First-principles data

## Ta4Mo2RuCo (R-3m)
PBEsol results
density of states within about 0.4 eV of the Fermi energy: 0.516 states/eV per atom
spin polarization near the Fermi level: 26.00 %
largest on-site spin moment: 1.050 Bohr magnetons

## ordered HfTa0.5Nb1.5N3 (P3m1), substitutional lead on the hafnium site (Pb_Hf) (site 1 of 2), 1 in 8
HSE06 results
remark: doubtful: the average over energy may be far from the value at the Fermi level itself, and can even change the other way
density of states within about 0.4 eV of the Fermi energy: 0.206 states/eV per atom

## ordered Hf0.5Zr0.5NbN2 (P-6m2), substitutional carbon on the nitrogen site (C_N) (next to 3 Nb and 3 Zr), 1 in 16
PET-MAD-S 1.6 (machine-learned potential) results
substitutional energy: 1.62 eV

## Ba2SrSeO6 (Fm-3m), (1 1 0) slab, 8.8 Å film
BLYP results
calculated Eg^dir: 1.771 eV

## Ba2Si (Pnma), (010) surface, 5.3 Å film
r2SCAN results
E_surf: 0.35 J m⁻²

## InSbS (C2/m), sheet, 1 layer
rVV10 results
EA: 3.88 eV

## La2CuSi2 (C2/m), substitutional antimony on the silicon site (Sb_Si) (3-fold site), 1 in 12
HSE06 results
density of states within about 0.4 eV of the Fermi energy: 0.496 states/eV per atom

## Zr3Co2PdAl3 (P-62m), (10-10) surface, 18.0 Å film
vdW-DF-cx results
density of states within about 0.2 eV of the Fermi energy: 0.730 states/eV per atom

## Cs2GeBr6 (Fm-3m), (1 1 0) slab, 3.8 Å film
PBEsol results
ionisation energy: 6.24 eV

## Ta3V2CN4 (P-6m2), Zr substituting for Ta (site 1 of 2), 1 in 12
r²SCAN+D3(BJ) results
substitutional energy: 0.34 eV

## TeAsCl (P3m1), freestanding sheet, 3 layers
rVV10 results
remark: doubtful
WF: 3.57 eV

## Na4TlI5 (Immm)
N12-SX results
calculated width of the largest electronic gap close to EF: 3.888 eV
calculated occupied-unoccupied gap: 3.888 eV